| Compound | Symmetry | System | Theory | Result |
|---|---|---|---|---|
| LaPt2Ge2 | I4/mmm | on the lattice of UPt2Ge2 | HSE06 | density of states within about 0.4 eV of the Fermi level 0.536 states/eV per atom |
| orthorhombic Ru6NbSi5 | No. 65 | - | PBEsol | density of states within about 0.4 eV of the Fermi level 0.564 states/eV per atom; shear modulus (Hill average) 98.99 GPa; Young's modulus (Hill average) 264.4 GPa; Poisson's ratio (Hill average) 0.336; longitudinal speed of sound in a polycrystal 6.665 km/s; transverse speed of sound in a polycrystal 3.316 km/s |